Computed values

compound  system  method  remark  Arrhenius activation energy of the reaction from the adsorbed state (250 °C) [eV]  log10 of the prefactor of the reaction from the adsorbed state in s⁻¹ (250 °C)  log10 of the rate constant of the reaction from the adsorbed state in s⁻¹ (250 °C)  log10 of the reverse rate constant in s⁻¹ (250 °C)  log10 of the forward rate per site in s⁻¹, ignoring the reverse reaction (250 °C)
amorphous HfO2 with 6.7 OH per nm²  reaction Hf(NMe2)4 → HfC8H24N4(H)* (in which the surface's O-H bond parts, with what it took from the surface in brackets; Hf(NMe2)4 = tetrakis(dimethylamido)hafnium) at a full inhibitor layer of 1-octanethiol (bound by OctSH + OH* → C8H17S* + H2O; 4.2 per nm²), less one molecule per cell,, 1.19 nm² cell, gas at 10 Pa  transition-state theory on r2SCAN+rVV10  not checked against measurements; from a constrained structure, not a true saddle; one patch of a glass that a learned potential made; the top may be a constrained point on the way into the layer; with estimated vibrations  0.46  9.9  5.4  3.2  -3.7